Simulation summary

| Compound | Space group | Theory | Remark | Result |
|---|---|---|---|---|
| RbAsH2 | Pmmn, #59 | r2SCAN meta-GGA | - | ΔE_hull 0.0 meV atom⁻¹; E_coh 2.37 eV per atom; density ρ 2.75 g/cc |
| MgMnGaO4 | P4122 | r2SCAN+U | - | in-plane electron effective mass m*ab 2.1 mₑ; electron effective mass along the c axis 26 mₑ |
| Hf3ZrCo4 | R-3m, #166 | r2SCAN meta-GGA | - | (ρλ)_max (worst transport axis) 15.1 ×10⁻¹⁶ Ω m²; degree of spin polarization of the current 49 % |
| LaBi3Ni4O12 | P1, #1 | r2SCAN+U | - | electron DOS effective mass 7.0 mₑ; conduction band effective density of states Nc at 300 K 4.6e+20 cm^-3; CB1–CB2 separation within the CBM spin channel 0.06 eV; energy distance to the bottom of the conduction band of opposite spin 0.01 eV; valence-band hole effective mass 7.7 mₑ; hole DOS effective mass 8.0 mₑ |
| PbMgO3 | R3c | r2SCAN with spin–orbit coupling | - | valence-band spin splitting 19 meV; spin-orbit-induced spin splitting in the conduction band 0.00 meV |
| C10H10Br4Cl2N2O2U | P-1 | r2SCAN+rVV10 | - | heat of formation -0.53 eV per atom |
| TlLaP2Se6 | P21/c, #14 | r2SCAN+rVV10 shifted to the HSE06 gap | - | theoretical blueshift of the absorption onset from the bandgap 0.15 eV; direct absorption edge (α = 10 μm⁻¹) 3.09 eV; direct-transition absorption coefficient α(589 nm) 0.00 per μm; limiting efficiency of a 0.5-micrometre-thick solar cell based on the direct absorption spectrum 7.9 % |
| TiPt4In | Cmcm, #63 | r2SCAN meta-GGA | - | mean Bader basin volume V_Bader of Ti 9.1 Å^3; mean Bader basin volume V_Bader of Pt 18.7 Å^3; mean Bader basin volume V_Bader of In 17.0 Å^3 |
| Bi12SbO20 | I23 | r2SCAN meta-GGA | - | Bi 6s contribution to N(EF) in states per eV per Bi atom 0.019; Bi 6p contribution to N(EF) in states per eV per Bi atom 0.35; Sb 5s contribution to N(EF) in states per eV per Sb atom 0.81; Sb 5p contribution to N(EF) in states per eV per Sb atom 0.005; O 2p contribution to N(EF) in states per eV per O atom 0.091 |
| TiNi12Ge3 | P4/mmm | r2SCAN meta-GGA | - | (ρλ)_max (worst transport axis) 32.8 ×10⁻¹⁶ Ω m² |
| Ba2NiPd3Sn4 | P-4m2 | r2SCAN meta-GGA | - | 450 nm reflectance 41 %; 550 nm reflectance 57 %; 633 nm reflectance 60 %; 650 nm reflectance 62 % |
| Ca3Cu3(AsO4)4 | C2, #5 | r2SCAN meta-GGA | - | ΔE_hull 29 meV atom⁻¹; E_coh 4.66 eV per atom; density ρ 4.10 g/cc |
| La6MgSn2S14 | P3, #143 | r2SCAN meta-GGA | - | average electron effective mass 2.20 mₑ |
| ScHfInGa | P4mm, #99 | r2SCAN meta-GGA | - | mean interband ε″ (800–2500 nm) 27 |
| RaMg3Pb2 | C2/m, #12 | r2SCAN meta-GGA | - | ε″ (interband, 0.5 eV) 13; ε″ (interband, 0.75 eV) 23; ε″ (interband, 1 eV) 27; ε″ (interband, 1.25 eV) 24; ε″ (interband, 1.5 eV) 26; ε″ (interband, 2 eV) 24 |
| CsHgPaCl6 | P-31c, #163 | r2SCAN+rVV10 | - | ⟨q_Bader⟩(Cs) 0.91 e; ⟨q_Bader⟩(Hg) 0.05 e; ⟨q_Bader⟩(Pa) 2.65 e; ⟨q_Bader⟩(Cl) -0.60 e |
| Mg3PtIn | C2/m, #12 | r2SCAN meta-GGA | - | heat of formation -0.46 eV per atom |
| Nb2Pd3Se8 | Pbam, #55 | r2SCAN with spin–orbit coupling | - | r2SCAN gap with SOC 0.70 eV |
| C10H8N2O4 | P21, #4 | r2SCAN with spin–orbit coupling | - | valence-band spin splitting 0.00 meV; spin-orbit-induced spin splitting in the conduction band 1 meV |
| Ti8Sn2C3N3 | P-3m1, #164 | r2SCAN meta-GGA | metallic, and in good metals electrons carry most of the heat | B/G 1.47; longitudinal wave velocity 7.93 km/s; speed of sound (transverse waves) 4.73 km/s; average speed of sound 5.24 km/s; characteristic Debye temperature Θ 679 K; lower limit of lattice thermal conductivity 1.8 W/m-K |
| SrIrCuZn | R3m, #160 | r2SCAN meta-GGA | - | minimum Ir–Zn interatomic distance 2.50 Å; minimum Cu–Zn interatomic distance 2.53 Å; minimum Sr–Cu interatomic distance 2.90 Å |
| Sc3Au4Sn4 | Immm, #71 | r2SCAN meta-GGA | - | ε″ (interband, 0.5 eV) 43; ε″ (interband, 0.75 eV) 33; ε″ (interband, 1 eV) 30; ε″ (interband, 1.25 eV) 28; ε″ (interband, 1.5 eV) 28; ε″ (interband, 2 eV) 25 |
| C10H8Cl2Fe | C2/c, #15 | r2SCAN+rVV10 | - | mean Bader basin volume V_Bader of Fe 10.2 Å^3; mean Bader basin volume V_Bader of C 10.1 Å^3; mean Bader basin volume V_Bader of H 6.1 Å^3; mean Bader basin volume V_Bader of Cl 29.0 Å^3 |
| C20H10Cl2N2 | C2/c, #15 | r2SCAN+rVV10 | - | ⟨q_Bader⟩(C) 0.11 e; ⟨q_Bader⟩(H) 0.07 e; ⟨q_Bader⟩(N) -1.27 e; ⟨q_Bader⟩(Cl) -0.22 e |